Calculated properties

PBEsol run on Ag₂CaSr (P4/mmm, tetragonal) finished: density of states within about 0.2 eV of the Fermi level = 0.744 states/eV per atom, shear modulus (Hill average) = 17.05 GPa, Young's modulus (Hill average) = 44.26 GPa, elastic constant C11 = 52.05 GPa, elastic constant C12 = 27.50 GPa, elastic constant C13 = 27.39 GPa
vdW-DF-cx run on Re₂SSe₃ (P-3m1, trigonal) finished: formation energy = -0.2 eV/atom
HSE06 run on CdMg₃O₄ (P3m1, trigonal) finished: theoretical band gap = 2.5 eV
HSE06 run on In3Al4P7 (R3m) finished: theoretical band gap = 2.0 eV